DFT results

compound; case; method; result
transition state 2 of the aqueous-phase Si(OH)3-OSiH3 + H2SO4 reaction (Si–O scission, cluster model of SiO2); "3 further explicit waters, etchant at 1 mol/L, its parts already together, associative path; at this point: Si-O breaks"; B3LYP-D4/C-PCM; "Si-O distance (bond to the leaving group) 2.323 Å; magnitude of the imaginary frequency 115 cm-1"
third transition state in the aqueous cleavage of the Si-O bond of Si(OSiH3)2Cl-OSiH3 (a cluster model of SiO2) by HF with H3O⁺; "3 further explicit waters, etchant at 1 mol/L, its parts already together, associative path; at this point: Si-O breaks"; B3LYP-D4/C-PCM; "Si-O distance (bond to the leaving group) 2.252 Å; magnitude of the imaginary frequency 128 cm-1"
first intermediate in the aqueous cleavage of the Si-O bond of Si(OH)2-O in the ring Si(OH)2O(SiH2O)2 (a cluster model of strained SiO2) by H3PO4; "3 further explicit waters, etchant at 1 mol/L, associative path; at this point: adduct"; B3LYP-D4/C-PCM; Si-O distance (bond to the leaving group) 1.667 Å
transition state in the aqueous cleavage of the Si-O bond of Si(OSiH3)(CH3)2-OSiH3 (a cluster model of a low-k organosilicate) by F⁻; "3 further explicit waters, etchant at 1 mol/L, direct path with no adduct; at this point: Si-F forms and Si-O breaks"; B3LYP-D4/C-PCM; "Si-O distance (bond to the leaving group) 2.807 Å; magnitude of the imaginary frequency 84 cm-1; Si-F distance (forming bond) 1.693 Å; angle between the forming bond and the bond to the leaving group 176 degrees"
the second transition state in the aqueous cleavage of the Si-O bond of SiH2(OH)-OSiH3 (a cluster model of hydrogen silsesquioxane) by OH⁻; "3 further explicit waters, etchant at 1 mol/L, associative path; at this point: Si-O breaks"; B3LYP-D4/C-PCM; "Si-O distance (bond to the leaving group) 2.397 Å; magnitude of the imaginary frequency 103 cm-1"
first transition state in the aqueous cleavage of the Si-O bond of SiF3-OSi(CH3)3 (a cluster model of a silylated oxide or low-k film) by HF with H3O⁺; "3 further explicit waters, etchant at 1 mol/L, its parts already together, associative path; at this point: Si-F forms and H transfer"; B3LYP-D4/C-PCM; "Si-O distance (bond to the leaving group) 1.601 Å; magnitude of the imaginary frequency 196 cm-1; Si-F distance (forming bond) 2.250 Å; angle between the forming bond and the bond to the leaving group 84 degrees"
fourth transition state in the aqueous cleavage of the Si-O bond of Si(OSiH3)2(OH)-OSiH3 (a cluster model of SiO2) by NH2O⁻; "3 further explicit waters, etchant at 1 mol/L, associative path; at this point: Si-O breaks"; B3LYP-D4/C-PCM; "Si-O distance (bond to the leaving group) 2.423 Å; magnitude of the imaginary frequency 156 cm-1"
the third transition state in the aqueous cleavage of the Si-O bond of Si(OH)2F-OSi(OH)3 (a cluster model of SiO2) by H2SO4; "3 further explicit waters, etchant at 1 mol/L, its parts already together, associative path; at this point: Si-O breaks"; B3LYP-D4/C-PCM; "Si-O distance (bond to the leaving group) 2.284 Å; magnitude of the imaginary frequency 134 cm-1"
first transition state (TS1) of Si–O bond cleavage by H2O, assisted by H3PO4, in the Si(OH)3-OSiF3 cluster model of SiO2 in water; "3 further explicit waters, etchant at 1 mol/L, associative path; at this point: Si-O forms"; B3LYP-D4/C-PCM; "Si-O distance (bond to the leaving group) 1.691 Å; magnitude of the imaginary frequency 134 cm-1; Si-O distance (forming bond) 2.319 Å; angle between the forming bond and the bond to the leaving group 179 degrees"
first reaction intermediate formed when HF breaks the Si-O bond of Si(OSiH3)(OH)2-OSiH3 (a model cluster for SiO2) in water; "3 further explicit waters, etchant at 1 mol/L, associative path; at this point: adduct"; B3LYP-D4/C-PCM; "Si-O distance (bond to the leaving group) 1.668 Å; Si-F distance (new bond) 1.746 Å; angle between the new bond and the bond to the leaving group 90 degrees"
first intermediate in the aqueous cleavage of the Si-O bond of Si(OH)2F-OSiH3 (a cluster model of SiO2) by acid hydrolysis with H3O⁺; "3 further explicit waters, etchant at 1 mol/L, associative path; at this point: adduct"; B3LYP-D4/C-PCM; Si-O distance (bond to the leaving group) 1.641 Å
the intermediate in the aqueous cleavage of the Si-O bond of Si(OH)-O at a corner of the cage Si4O6, whose other corners bear H (a cluster model of SiO2) by HF with H3O⁺; "3 further explicit waters, etchant at 1 mol/L, its parts already together, associative path; at this point: adduct"; B3LYP-D4/C-PCM; "Si-O distance (bond to the leaving group) 1.689 Å; Si-F distance (new bond) 1.711 Å; angle between the new bond and the bond to the leaving group 90 degrees"
transition state (TS) of the reaction Si(CH3)3(OCH3)(g) + Si(NH2)(OSiH3)3(g) → Si(CH3)3(NHSi(OSiH3)3)(g) + CH3OH(g); "singlet path; second reactant: a molecular model of an amino group on oxide; surface modeled: silicon oxynitride"; ωB97X-D3(BJ); "Si-O distance (breaking bond) 2.31 Å; Si-O Mayer bond order (breaking bond) 0.29; H-N distance (breaking bond) 1.02 Å; H-N Mayer bond order (breaking bond) 0.85; Si-N distance (forming bond) 1.90 Å; Si-N Mayer bond order (forming bond) 0.77"
the first intermediate in the aqueous cleavage of the Si-O bond of Si(OH)2F-OSiH3 (a cluster model of SiO2) by HF with acetic acid; "3 further explicit waters, etchant at 1 mol/L, its parts already together, associative path; at this point: adduct"; B3LYP-D4/C-PCM; Si-O distance (bond to the leaving group) 1.656 Å
second transition state in the aqueous cleavage of the Si-O bond of SiF3-OPO(OH)2 (a cluster model of phosphosilicate glass) by F⁻; "3 further explicit waters, etchant at 1 mol/L, associative path; at this point: H transfer"; B3LYP-D4/C-PCM; "Si-O distance (bond to the leaving group) 1.690 Å; magnitude of the imaginary frequency 563 cm-1"
first intermediate in the aqueous cleavage of the Si-O bond of SiF3-OAs(OH)2 (a cluster model of arsenic-doped oxide) by HF with H3O⁺; "3 further explicit waters, etchant at 1 mol/L, its parts already together, associative path; at this point: adduct"; B3LYP-D4/C-PCM; Si-O distance (bond to the leaving group) 1.650 Å